DFT results

BLYP gives a neutral interstitial oxygen atom in orthorhombic IrTiP [Pnma] (24-atom supercell, referenced to the pure elements) (remark: doubtful: it includes the strain energy of another functional's geometry) a ΔEf of -0.07 eV.
optB86b-vdW+U gives a neutral magnesium interstitial in cubic NiMg₆O₈ [Fm3̄m] (30 atoms per supercell) a net spin magnetic moment per cell of 2 μB and a maximum site-projected spin moment of 1.149 μB.
DFT-HSE06 predicts that chromium substituting for platinum in trigonal PtZrSe₂Te₂ [P3̄m1] (1 in every 4 substituted) has a DOS within ~0.4 eV of EF of 0.207 states/eV per atom, an electron spin polarization in an energy window around EF of 8.28 %, a net spin magnetic moment per cell of 2.691 μB and a maximum site-projected spin moment of 3.237 μB.
DFT-r2SCAN predicts that a (100) film of Rh2AgSn2 (about 11 Å thick (on the ordered crystal's own axes), with Co for the outermost Rh) has a DOS within ~0.2 eV of EF of 0.331 states/eV per atom, an electron spin polarization in an energy window around EF of 6.10 % and a maximum site-projected spin moment of 1.831 μB.
MACE-MPA-0 (machine-learned potential) predicts that TiFeCoSn [F-43m] has a Voigt–Reuss–Hill shear modulus of 69.26 GPa, an E_Hill of 182.2 GPa, a C11 of 218.2 GPa, a C12 of 137.7 GPa, a C44 of 99.62 GPa and a VRH Poisson's ratio of 0.315.
TASK predicts that manganese substituting for mercury in trigonal mercuric telluride [P3₂21] (1 in every 12 substituted) has a net spin magnetic moment per cell of 5.004 μB and a maximum site-projected spin moment of 4.542 μB.
DFT-HSE06 gives a thin (110)-oriented layer of PdPtMo (approximately 11 Å thick, indexed in the unit cell of the ordered structure) a WF of 5.17 eV.
r2SCAN+rVV10 gives the (001) scheelite-type barium molybdate surface (slab thickness = 12.6 Å) a calculated bandgap energy of 4.37 eV. When bulk BaMoO4 (scheelite, I41/a) is measured, the optical gap is 4.3 eV (powder, solid-state synthesis at 900 C, crystallite size 154 nm, UV-Vis absorption).
DFT-HSE06 gives Re substituting for Ni in γ′-Ni3Al [Pm-3m] (1 in 24) a DOS within ~0.4 eV of EF of 0.253 states/eV per atom, an electron spin polarization in an energy window around EF of -7.39 %, a net spin magnetic moment per cell of 11.14 μB and a maximum site-projected spin moment of 0.892 μB.
MS0 gives the (112̄0) trigonal GaBNP surface [P3m1] (slab thickness = 7.9 Å) an electron affinity (EA) of 3.77 eV.
DFT-HSE06 predicts that the (001) tetragonal FeNi surface [I4₁/amd] (slab thickness = 12.4 Å) has a net spin moment of 2.04 μB per atom.
DFT-r2SCAN gives V2NbTa2C5 [R-3m] a lattice parameter a of 3.092 Å and a c-axis lattice parameter of 37.35 Å.
r2SCAN+rVV10 predicts that the (001) tetragonal BiSc₂O surface [P4/nmm] (slab thickness = 8.3 Å) has a DOS within ~0.2 eV of EF of 0.690 states/eV per atom.
vdW-DF-cx gives gold substituting for nickel in cubic GaNi₄Sc [F4̄3m] (1 in every 16 substituted) a DOS within ~0.4 eV of EF of 0.771 states/eV per atom.
DFT-r2SCAN predicts that the (112̄0) hexagonal GaMg₃ surface [P6̄m2] (slab thickness = 7.9 Å) has an average nearest-neighbor distance of 2.879 Å, a height difference between the highest and lowest nuclei in the film of 6.488 Å and a smallest interatomic separation of 2.696 Å.
DFT-PBEsol gives a sheet of Ta2Te2Se a WF of 4.79 eV.